Simulation summary

crystal & symmetry & method & formation energy per atom [eV/atom] \\
\hline
Pb2TiSnO6 & P4/mmm & GGA-PBE & -1.79 \\